PBEsol gives CrReO4 (P-43m) (remark: doubtful: the moment doesn't fit the electron count, so bands are partly filled on this k-mesh) a calculated gap between filled and empty levels of 0.000 eV.

r2SCAN predicts that a neutral Se vacancy in Tl3AsSe2S (Cm) (28-atom cell) has a calculated gap between filled and empty levels of 0.669 eV.